Simulation summary

formula	space group	system	theory	result
low quartz (silicon(IV) oxide)	-	carbon dopant on a silicon site next to a sulfur dopant on an oxygen site, charge 0, C1 symmetry	RPBE at r²SCAN's lattice	average C–O bond length over 3 bonds to the defect C 1.399 angstrom
alpha-aluminum(III) oxide	No. 167	carbon dopant on an aluminum site next to a fluorine dopant on an oxygen site, charge +2, C1 symmetry	RPBE at r²SCAN's lattice	average C–O bond length over 3 bonds to the defect C 1.307 angstrom; average F–Al bond length over 2 bonds to the defect F 1.868 angstrom